Computed values

| Crystal | System | Functional | Remark | Result |
|---|---|---|---|---|
| *CCF3 → *CCF2 + *F over Ir(111) | - | rev-vdW-DF2 | - | C-F distance in the transition state (breaking bond) 1.97 Å; magnitude of the transition state's imaginary frequency (rigid slab) 300 cm-1; net Bader charge on the adsorbate in the transition state -0.68 e; zero-point correction to the forward barrier -0.05 eV |
| two-atom system of uncharged Rb and Ru in free space | lowest state found, positive when the dipole vector (− to +) points toward Ru | scalar-relativistic r2SCAN | - | dipole moment (2.2 Å apart) -5.97 D; dipole moment (2.4 Å apart) -6.34 D; dipole moment (2.6 Å apart) -6.78 D |
| gas-phase ion-pair formation e⁻ + MeNHNH2 → NHMe⁺ (rearranged) + NH2⁻ + e⁻ | parent molecule: methylhydrazine | CCSD(T)//ωB97X-D3(BJ) | not checked against measurements | thermochemical threshold energy at 0 K 7.89 eV |
| 2L WS2 (R-type, AbA BcB → AbA CaC sliding) | under -4% biaxial strain, stacking listed bottom to top, anions in uppercase | LDA | not checked against measurements | 2D elastic constant C11 of one layer 213.8 N/m; 2D elastic constant C12 of one layer 40.8 N/m |
| InGaZnO4 in a low-density amorphous state at 4.75 g/cm³ | In atom (with a share of the trapped electrons; neighbours O at 2.09, 2.11, 2.22 and 2.33 Å; nearest metal In at 2.86 Å; 2.14 Å from the defect) at an O vacancy (charge 0; the missing O was bonded to 3 In; nearest metals In at 1.9 Å, In at 2.1 Å, In at 2.4 Å, Ga at 3.3 Å and Ga at 3.6 Å) | HSE06 ΔSCF on r2SCAN geometries | not checked against measurements; a learned potential made the glass | core-level In 3d binding-energy shift (relative to its element's mean in the defect-free film) -0.13 eV |
| a single Rh adatom on Rh(111) under 1.5% of biaxial compression | - | r2SCAN+rVV10 | not checked against measurements; the slab's magnetism may be an artefact | hopping diffusion barrier in the easiest direction 0.112 eV |
| gas-phase ion-pair formation e⁻ + Hacnac → CH3NHC(CH3)CHCO⁺ + CH3⁻ + e⁻ | parent molecule: 4-methylamino-3-penten-2-one | r2SCAN-D4//ωB97X-D3(BJ) | not checked against measurements | thermochemical threshold energy at 0 K 9.06 eV |
| gas-phase reaction WI3 → WI2 + I | - | optB88-vdW//PBE0-D3(BJ) | not checked against measurements | reaction enthalpy at 298 K 305.6 kJ/mol |
| one rhodium atom on an unsupported, defect-free monolayer of 1T-HfS2 | adsorbed state, 48-atom supercell of the sheet | HSE06+rVV10 on r2SCAN+rVV10 geometries | - | highest filled level relative to the vacuum (on the atom's side) -6.26 eV; lowest empty level relative to the vacuum (on the atom's side) -4.91 eV |
| clean (110) facet of W | reaction WCl5 → WCl5* (between the inhibitors) at a full inhibitor layer of bis(dimethylamino)dimethylsilane (bound by SiMe2(NMe2)2 → SiC4H12N* + C2H6N*; 1.3 per nm²), 1.48 nm² supercell | rev-vdW-DF2//r2SCAN+rVV10 | not checked against measurements | reaction energy (from the separated reactants to the adsorbed products) -3.26 eV |
| single sulfur atom substituted into the copper lattice 1.2 Å beneath the (110) face | relaxed S position: off-site | rev-vdW-DF2 | - | height of S above the clean surface's top atoms 1.05 Å; displacement of S from the lattice site 2.21 Å; distance from S to the nearest Cu 2.29 Å; Bader charge of S -0.64 e; largest displacement of a host atom 0.20 Å |
| gaseous YOBr | name: bromooxoyttrium | ωB97M-V without VV10//ωB97X-D3(BJ) | not checked against measurements | mean static electronic polarizability 8.89 Å³ |